amorphous Si–B–Ca–Y–O–N (21.6 at.% Si, 9 at.% B, 7.3 at.% Ca, 2.8 at.% Y, 41.5 at.% O and 17.8 at.% N)
functional: r2SCAN with HSE06's shift
remark: a learned potential made the glass
calculated optical band gap Eg from the Tauc plot: 5.205 eV
refractive index (633 nm): 1.746

amorphous Al–Si–B–Ca–O (17.8 at.% Al, 11.2 at.% Si, 5.4 at.% B, 4.2 at.% Ca and 61.4 at.% O)
functional: r2SCAN with HSE06's shift
remark: a learned potential made the glass
calculated optical band gap Eg from the Tauc plot: 6.482 eV
refractive index (633 nm): 1.566